DFT results

We ran DFT (PBEsol) on Ti2TeSe [P-6m2] and found that its average DOS within approximately ±0.2 eV of the Fermi level is 0.576 states/eV per atom and its mean Fermi velocity ⟨v_F⟩ is 2.236 10⁵ m/s.
When MoTe2 [P21/m] (at 1 GPa) is calculated with r²SCAN+D3(BJ), the largest Te–ligand distance in the first coordination shell is 2.814 Å and the volume change is -3.021 %.
We ran PET-MAD-S 1.6 (machine-learned potential) on Y3AlO6 [R-3] (at 9 GPa) and found that its enthalpy relative to the R3 phase is -64.43 meV/atom.
We ran hybrid DFT (HSE06) on Ni3Cu3Ga2 [Pmmm] and found that its bulk modulus is 160 GPa.